Pm-3m PdCu3(110) on Pnma Ca2SiO4(010) by r2SCAN+rVV10 (remark: this method failed a lab check: work of separation) => work of separation 1.24 J/m²
rhombohedral NaInS2(10-14)/perovskite LaLuO3(100) by r2SCAN+rVV10 => work of separation 0.899 J/m², shortest distance across 2.15 Å, interface dipole 0.540 eV
Fm-3m Pt(110) on P63/mcm Hf5Si3(10-10) by r2SCAN+rVV10 => work of separation 6.14 J/m², shortest distance across 2.37 Å, contact potential 1.65 eV
chalcopyrite AgAlTe2(101)/orthorhombic Sb2S3(100) by r2SCAN+rVV10 => work of separation 0.179 J/m², shortest distance across 2.62 Å, interface dipole 0.351 eV
cubic ZnSe(110)/lorándite TlAsS2(001) by r2SCAN+rVV10 => work of separation 0.267 J/m², shortest distance across 2.37 Å, interface dipole 0.689 eV
rhombohedral Al4C3(0001)/cubic Ge(111), coincidence cell 2 by r2SCAN+rVV10 => work of separation 0.961 J/m², shortest distance across 2.18 Å, interface dipole -1.48 eV
Pd(001) on a LiGaO2(010) substrate by r2SCAN+rVV10 (remark: this method failed a lab check: a work of adhesion's change between two substrates) => work of separation 1.52 J/m², work of adhesion (at most twice the metal's surface energy) 1.52 J/m², contact angle 106 degrees
bcc Na(110)/tetragonal FeNi(001), coincidence cell 4 by r2SCAN+rVV10 => work of separation 1.44 J/m², shortest distance across 2.89 Å, contact potential -1.89 eV